DFT results

Sr2Au3Bi (Fmmm), neutral Bi vacancy, 36-atom cell, from the pure elements by DFT-HSE06 (remark: doubtful: it includes the strain energy of another functional's geometry) → defect formation energy 1.88 eV
Sc4RuInGa2 (R-3m), neutral Ga vacancy, 32-atom cell, from the pure elements by DFT-r2SCAN → defect formation energy 1.54 eV